Calculated properties

- rhombohedral SrPd3Si5 (space group R3m, No. 160): r2SCAN volumetric mass density 5.34 g cm⁻³, E_coh per atom 4.63 eV atom⁻¹, DOS at E_F 0.319 per eV per atom
- FeScAlCrTe6 (space group Cm): r2SCAN+rVV10 E_form -0.57 eV atom⁻¹
- hexagonal Nb2MoO6 (space group P63/mcm, No. 193): r2SCAN E_form -2.33 eV atom⁻¹
- tetragonal MgMn2Pd3 (space group P4/mmm, No. 123): r2SCAN atomic volume 15.1 Å³/atom
- triclinic Ag3NiNbO5 (space group P-1, No. 2): r2SCAN+U (remark: the magnetic order is undecided) largest atomic magnetic moment 1.68 μ_B, μ_0M 0.00 T, energy of the lowest non-ferromagnetic order relative to the ferromagnetic state -1 meV per magnetic atom
- Zn2O (space group Cmc21): r2SCAN volumetric mass density 6.30 g cm⁻³, energy relative to the most stable decomposition products 38 meV atom⁻¹, E_coh per atom 2.98 eV atom⁻¹, DOS at E_F 0.09 per eV per atom
- monoclinic Ni3Fe2O6 (space group C2/m, No. 12): r2SCAN+U bulk modulus B_0 170 GPa
- orthorhombic CuNbCO5 (space group Pbca, No. 61): r2SCAN+rVV10 atomic volume 10.8 Å³/atom
- delafossite CuGaO2 (space group R-3m): r2SCAN+rVV10 E_form -1.55 eV atom⁻¹
- tetragonal Mg5Mo2O8 (space group I4/mmm, No. 139): r2SCAN+U bulk modulus B_0 173 GPa
- orthorhombic Cu3SF (space group P212121, No. 19): PET-MAD, harmonic, on a structure that the potential relaxed and DFT didn't lowest Γ-point optical phonon frequency from a machine-learned potential (negative if imaginary) 38 1/cm, ω_max(Γ) (MLIP, no LO-TO splitting) 384 1/cm, minimum phonon frequency over cell-doubling q-points with a machine-learned interatomic potential (negative values denote imaginary frequencies) 33 1/cm, largest imaginary phonon frequency from a machine-learning potential (given as negative, 0 if none) 0 1/cm, upper limit of the phonon spectrum predicted by an ML potential 391 1/cm, MLIP-predicted mean phonon wavenumber 175 1/cm
- triclinic Mo2TeS7 (space group P1, No. 1): r2SCAN+rVV10 O2 mass uptake (step 1) 23.5 %
- orthorhombic LaMnFeCrN4 (space group Pmm2, No. 25): r2SCAN volumetric mass density 6.73 g cm⁻³, energy relative to the most stable decomposition products 119 meV atom⁻¹, E_coh per atom 5.06 eV atom⁻¹, DOS at E_F 0.31 per eV per atom
- trigonal NbCr2C2 (space group P-3m1, No. 164): PBEsol E_form -0.26 eV atom⁻¹
- orthorhombic Bi2VO5 (space group Pbcn, No. 60): HSE06 E_form -1.56 eV atom⁻¹
- B2 cadmium oxide: r2SCAN E_form -0.83 eV atom⁻¹ [measured: CdO (Fm-3m): formation enthalpy = -254.6 kJ/mol (298 K)]